Compound; Symmetry; Case; experiment; Theory; Remark; Result
La5ScIn2N2; I4/mmm; -; -; r2SCAN meta-GGA; -; "electronic DOS in a window of about ±0.4 eV centered on the Fermi energy 0.504 states/eV per atom; maximum phonon frequency at Γ (simulation cell) 400.2 cm⁻¹"
ZrAl2; P6/mmm; -; ZrAl2 (P63/mmc): band gap 0 eV (a metal, no gap); LDA+SOC; -; theoretical energy band gap 0.00 eV
AsSeBr; P21/m; -; -; rev-vdW-DF2; -; minimum optical phonon frequency ω_min at the Γ point (imaginary modes negative) 66.75 cm⁻¹
Hf2Mn; I4/mmm; -; -; AM05; -; "electronic DOS in a window of about ±0.2 eV centered on the Fermi energy 1.442 states/eV per atom; average Fermi velocity 2.433 10⁵ m/s"
CoPt4Ni; P4/mmm; -; -; DFT (PBEsol); -; "transverse acoustic velocity v_T in polycrystalline form 2.450 km s⁻¹; elastic Debye temperature θ_D 341.9 K"
InAlPAs; Pmm2; +1% biaxial strain in the (001) plane; -; HSE06 hybrid DFT; -; theoretical energy band gap 1.85 eV
Na3Ca3AsSb2; P-62m; -; -; RS-DDH; -; theoretical energy band gap 1.85 eV
WRuIr2; Ama2; -; -; HSE06 hybrid DFT; doubtful: it includes the strain energy of another functional's geometry; formation energy per atom -0.41 eV per atom
LuYO3; P21/m; -; -; N12; -; average electron effective mass 0.57 m_0
ScZrRuPt; F-43m; -; -; PET-OMat-S (machine-learned potential); -; V/N 17.7 Å^3/atom
SrPtO3; Imma; -; -; MACE-MPA-0 (machine-learned potential); -; minimum optical phonon frequency ω_min at the Γ point (imaginary modes negative) 14.54 cm⁻¹
TiPtCu2; P4/mmm; -; -; DFT (PBEsol); -; "ρ_0λ averaged over transport directions 7.224 10⁻¹⁶ Ω m²; basal-plane ρλ 6.343 10⁻¹⁶ Ω m²; ρλ along the c-axis 10.00 10⁻¹⁶ Ω m²; Poisson's ratio ν_H in the Hill approximation 0.408"
PtNiAl2; I-4m2; -; -; HSE06 hybrid DFT; doubtful: it includes the strain energy of another functional's geometry; formation energy per atom -0.89 eV per atom
In2Ga2AlAs5; I-4m2; -; -; HISS; -; average electron effective mass 0.08 m_0
SrNiCuZn; R3m; -; -; r2SCAN meta-GGA; without LO-TO splitting; top zone-centre optical mode 243 cm⁻¹
ordered Si0.5Ge0.1Sn0.4; I-4m2; under 8 GPa; -; DFT (PBEsol); without LO-TO splitting; top zone-centre optical mode 394 cm⁻¹
Cd4STe3; Pmm2; -; -; Stillinger-Weber (force field); without LO-TO splitting; top zone-centre optical mode 346 cm⁻¹
delafossite LaCuO2; R-3m; +1% uniaxial strain along [11-20]; -; HSE06 hybrid DFT; -; theoretical energy band gap 3.83 eV
CaPdGa2Si; Imm2; -; -; DFT (PBEsol); -; "minimum optical phonon frequency ω_min at the Γ point (imaginary modes negative) 68.53 cm⁻¹; electron-phonon coupling constant λ 0.347; electronic MFP λ_e (T = 300 K) 9.979 nm"
Rb2Cu2HfS4; C222; -; -; r2SCAN meta-GGA; -; V/N 24.2 Å^3/atom
Ca2AgSn; Fm-3m; -; -; HSE06 hybrid DFT; -; theoretical energy band gap 0.00 eV
GaInB3As5; Cm; -; -; r2SCAN meta-GGA; -; formation energy per atom -0.03 eV per atom
NbNi2; C2/m; -; -; DFT (PBEsol); -; V/N 12.6 Å^3/atom
MgZr2Al; P4/mmm; -; -; vdW-DF-cx; -; "electronic DOS in a window of about ±0.2 eV centered on the Fermi energy 0.840 states/eV per atom; average Fermi velocity 3.219 10⁵ m/s"
Be2Hg4TeSe5; Cm; under biaxial strain of -1.5% in the (001) plane; -; PBE0; -; theoretical energy band gap 1.71 eV
Mg2Hg2Se3Te; R3m; -; -; PET-OMAD-S (machine-learned potential); -; "Hill-averaged shear modulus G_H 12.52 GPa; Young's modulus (Voigt–Reuss–Hill average) 34.30 GPa; elastic tensor component C11 65.98 GPa; elastic tensor component C12 36.83 GPa; elastic tensor component C13 29.99 GPa; elastic tensor component C33 69.09 GPa"
Ti2SiN; R-3m; -; -; PET-OMAD-S (machine-learned potential); -; V/N 12.1 Å^3/atom
Si2CN4; Aea2; under biaxial strain of +0.5% in the (001) plane; -; r2SCAN+D4; -; "elastic strain energy 0.832 meV atom⁻¹; mean in-plane stress σ_∥ (positive = tensile) 2.046 GPa"
KCdAs; P4/nmm; -; -; PBEsol on HSE06 bands + SOC; -; "electron mobility (directional average, 300 K) 687.0 cm2/V·s; basal-plane electron mobility at room temperature 772.1 cm2/V·s; c-axis electron mobility μ_n (300 K) 516.9 cm2/V·s; directionally averaged hole mobility at room temperature 39.29 cm2/V·s; in-plane (ab) hole mobility at room temperature 58.31 cm2/V·s; c-axis hole mobility at room temperature 1.245 cm2/V·s"
Pb5C4Ge; I-4; -; -; HSE06 hybrid DFT; -; theoretical energy band gap 0.00 eV
AgInSe2; R-3m; -0.75% uniaxial strain along [1-100]; -; PET-OMAD-S (machine-learned potential); -; "elastic strain energy 0.251 meV atom⁻¹; σ (uniaxial, tension positive) -0.487 GPa"
ordered Rb2Te0.5Se0.5; P4/mmm; -; -; PET-OMAD-S (machine-learned potential); -; formation energy per atom -1.01 eV per atom